DFT results

| formula | symmetry | functional | V/N [Å³/atom] |
|---|---|---|---|
| Al₃Sc₃PNO₆ | Cm, No. 8 | r2SCAN+D3(BJ)-ATM | 12 |